{"formula": "Al-doped, O-deficient tetragonal ZrO2 (P42/nmc) with Al on 12.5% of cation sites and compensating vacancies on 3.12% of O sites", "case": "lattice-matched to the polar phase's (001) plane under +2% biaxial strain, own minimum-energy orientation, cation disorder from a single Zr28Al4O62 SQS", "xc": "r2SCAN", "remark": "the same calculation in r2SCAN+rVV10 missed its lab check; the tetragonal cell is distorted, and is tetragonal only on average", "energy relative to the monoclinic film [meV per formula unit]": 29.5}